Computed values

formula & case & theory & remark & ⁶⁹Ga isotropic hyperfine coupling [MHz] & ⁶⁹Ga anisotropic hyperfine parameter b (A∥ = a + 2b) [MHz] \\
\hline
GaN & defect pair of Li incorporated on the Ga sublattice and Si incorporated on the Ga sublattice, charge +1, spin 1, about C1 symmetry, nucleus: Ga with 4 N at 1.93 to 1.95 Å, 1.95 Å from the atom with the most spin & r2SCAN on HSE06 geometries & the isotropic part lacks core polarization; in a test radical the isotropic part was over 25% off the all-electron value & -49.3 & -0.62 \\